Simulation summary

* LaCoBe in P4/nmm, #129: r2SCAN atomic volume 18 Å³ per atom
* SrCu2O4(011) in Fmmm, #69: the study of adsorption in HSE06 (starting from r2SCAN's structures) E_ads of OH (HSE06) 2.11 eV